NbOBrI2 (space group C2/m)
functional: DFT (LDA)
calculated electronic band gap: 0.63 eV

SrMnTeO6 (space group P312)
functional: DFT-r2SCAN
calculated electronic band gap: 2.30 eV

V2TiC2 (space group R-3m)
functional: DFT-PBEsol
calculated electronic band gap: 0.00 eV

GaSn3N (space group Cmcm)
functional: DFT-HSE06
calculated electronic band gap: 0.00 eV

Sc2O3 (space group R3m)
functional: HSEsol
calculated electronic band gap: 4.53 eV
expt.: Sc2O3 (Ia-3): band gap 5.9 eV (single crystal)

SnFe6Si (space group P4/mmm)
functional: PBEsol+DMFT
calculated electronic band gap: 0.00 eV

Sn2Rh3Ba (space group P6/mmm)
functional: HSE12+SOC
calculated electronic band gap: 0.00 eV

AlGaSe2 (space group P-6m2), -3% biaxial strain in the (0001) plane
functional: DD-r2SCANH
calculated electronic band gap: 2.48 eV

Y2Pd3ZnSi4 (space group P-4m2), +2% biaxial strain in the (001) plane
functional: DFT-HSE06
calculated electronic band gap: 0.00 eV

Cu4NiS5 (space group I-4)
functional: DFT-HSE06
calculated electronic band gap: 0.00 eV

C6H6BrN (space group P21/m), at 3 GPa
functional: RS-DDH
calculated electronic band gap: 5.70 eV

1T-niobium diselenide, +2.4% uniaxial strain along [11-20], other dimensions held
functional: N12-SX
calculated electronic band gap: 0.00 eV
expt.: unstrained NbSe2 (trigonal prismatic polymorph): band gap 0 eV (a metal, no gap)

ZrLi2Rb2S4 (space group P1)
functional: mBEEF
calculated electronic band gap: 1.11 eV

C3F5AuClN (space group P21/m)
functional: r2SCAN+D4
calculated electronic band gap: 3.71 eV

Cd5S2Se3 (space group I4/mmm), -3.6% uniaxial strain along [001], other dimensions held
functional: DFT-HSE06
calculated electronic band gap: 0.49 eV

CaSiBr6 (space group R-3)
functional: DFT-HSE06
calculated electronic band gap: 3.29 eV